Task: estimate the one-shot HSE06 on r²SCAN+rVV10 orbitals and geometries result for an isolated slab of 9 cation layers cleaved from bulk rutile TiO₂ (P42/mnm) along the (001) plane (bare surfaces) (remark: not checked against measurements).
Answer: specific surface energy (mean of both faces) 1.49 J/m^2

Q: What does HSE06 on r²SCAN+rVV10 geometries give for a free-standing (100) film of 5 cation layers cut from tetragonal (P42/nmc) HfO2 (indexed on a 3.6 × 3.6 × 5.2 Å cell, bare) (remark: not checked against measurements)?
A: The specific surface energy (mean of both faces) is 1.60 J/m^2, the ΔE vs. bulk monoclinic (P21/c) is 890.5 meV per cation, the parent-crystal ΔE vs. bulk monoclinic (P21/c) is 154.7 meV per cation and the absolute difference in E_vac between the top and bottom surfaces is 0.00 eV.

Task: estimate the LDA on r²SCAN+rVV10 geometries result for an M-phase (P21/c) Hf₀.₅Zr₀.₅O₂ (111) film with 5 layers of metal ions and vacuum on both sides (alternating Hf and Zr planes, 1×2 supercell, clean surfaces) (remark: not checked against measurements).
Answer: specific surface energy (mean of both faces) 1.58 J/m^2, ΔE vs. bulk monoclinic (P21/c) 482.7 meV per cation and absolute difference in E_vac between the top and bottom surfaces 0.01 eV

Task: estimate the r²SCAN+rVV10 result for a freestanding (110)-oriented tetragonal ZrO₂ (P42/nmc) thin film with a thickness of 6 cation layers (indices based on a 3.6 × 3.6 × 5.2 Å unit cell, +3% in-plane biaxial strain, no adsorbates, symmetry imposed) (remark: not checked against measurements; keeps its phase only while its symmetry is held).
Answer: specific surface energy (mean of both faces, relative to the equally strained crystal) 2.31 J/m^2, energy above the unstrained bulk P21/c phase 806.3 meV per cation, ΔE above the lowest-energy configuration found for the same film 242 meV per cation and absolute difference in E_vac between the top and bottom surfaces 0.00 eV